crystal; system; theory; remark; a_iso(⁹¹Zr) [MHz]
monoclinic ZrO2; C replacing O neighboring Mg replacing Zr (CO–MgZr), charge -1, spin 1/2, on the O site with 3 Zr at a mean 2.09 Å, about C1 symmetry, nucleus: Zr with 6 O at 2.05 to 2.29 Å and 1 C at 2.61 Å, 2.61 Å from the atom with the most spin; DD-PBE0 on HSE06 geometries; "this charge is never the stable one; the isotropic part is numerically unsure by about 3 MHz; the isotropic part lacks core polarization"; -62.9